crystal	symmetry	system	theory	remark	equilibrium activation energy of diffusion by Ta vacancies, from its most stable site (Ta-rich) [eV]	equilibrium activation energy of diffusion by Ta vacancies, from its most stable site (N-rich) [eV]
TaN	P-62m, #189	aluminum impurity atoms dissolved, rich limits set by the pure elements or spontaneous vacancies, ignoring other compounds	optB86b-vdW on r²SCAN geometries	the same calculation in r2SCAN missed its lab check; may not be converged with the cell's size; this route is in doubt	6.83	4.15